DFT results

With r²SCAN, we obtain for Zr12Au4C9Bi6 (space group P31m, #157) a total magnetic moment per atom of 0.0 μB/atom.
With HSE, we obtain for Mg2ZnO3 (space group P-3m1) a total magnetic moment per atom of 0.0 μB/atom.
Calculations on La4SeSI4 (space group R-3m) with r2SCAN+D4 yield a total magnetic moment per atom of 0.0 μB/atom.
With r2SCAN+rVV10, we obtain for VO2F·H2O (space group Pc, #7) a total magnetic moment per atom of 0.0 μB/atom.
Calculations on Be2AsN3 (space group Cmc21, #36) with r²SCAN yield a total magnetic moment per atom of 0.0 μB/atom.
Calculations on Y2HfS5 (space group Pnma, #62) with r²SCAN yield a total magnetic moment per atom of 0.0 μB/atom.
Calculations on Al2Ge9 (space group Pmma, #51) with r²SCAN yield a total magnetic moment per atom of 0.0 μB/atom.
Calculations on Th5Be4Ga2Si5 (space group P-3m1, #164) with r²SCAN yield a total magnetic moment per atom of 0.0 μB/atom.